Calculated properties

Within HSE06+D3(BJ), a neutral S-on-Se antisite (site 5 of 5) in TaSn2SSe5 (P3m1) (36-atom cell, from the pure elements) (remark: doubtful: it includes the strain energy of another functional's geometry) is found to have an E$_{f}$ of -0.32 eV.